Calculated properties

Calculations on the Mg<sub>Si</sub>-C<sub>N</sub> associate in beta-Si<sub>3</sub>N<sub>4</sub> (most stable geometry for each charge state) with DD-r²SCAN (remark: the pair may not be bound; not checked against measurements) yield a relaxation volume in charge state -2 with the Fermi level at the valence band maximum of 13.3 Å³ and a relaxation volume for q = -2, E<sub>F</sub> at the CBM of 8.8 Å³.
With PBEsol, we obtain for Ti on Ca's site next to a vacancy of Ca in CaF2 (space group Fm-3m) (in the lowest form on its migration path) (remark: a rival form or path lies close; not checked against measurements) an Ω<sub>rel</sub> at q = 0 of 7.4 Å³.